A sheet of Hf2ZrS6 was studied in DFT (PBEsol), where its electron affinity χ equals 5.3 eV. Neutral antisite Li on the Y sublattice (LiY) in monoclinic YLiO2 (32-atom cell, μi = μi(pure element)) was studied in DFT (PBE), where its ΔEf equals 8.4 eV. Within DFT-LDA, a neutral Al vacancy defect (VAl) in Al4ZnCdO8 [F-43m, No. 216] (28-atom cell, μi = μi(pure element)) (remark: doubtful: it includes the strain energy of another functional's geometry) is found to have a ΔEf of 12.1 eV. InTl(110) surface [Imma, No. 74] (d_slab = 8.4 Å) was studied in MACE-MPA-0 (machine-learned potential), where its specific surface energy equals 0.3 J/m2. AuAg3Al12 [Im-3m, No. 229] was studied in DFT (PBE), where its electronic density of states near the Fermi level (within about 0.4 eV) equals 0.402 states/eV per atom. ordered Ta0.6Nb0.4Si [Immm, No. 71] was studied in PET-MAD-S 1.6 (machine-learned potential), where its V/N equals 17 Å^3/atom. ordered HfGe0.5Si1.5(100) surface [C2, No. 5] (d_slab = 4.4 Å) was studied in DFT (r2SCAN), where its electronic density of states near the Fermi level (within about 0.2 eV) equals 0.500 states/eV per atom. Al4GeO8(001) surface [C2/m, No. 12] (d_slab = 7.6 Å) was studied in DFT (r2SCAN), where its E_vac − E_VBM equals 6.9 eV.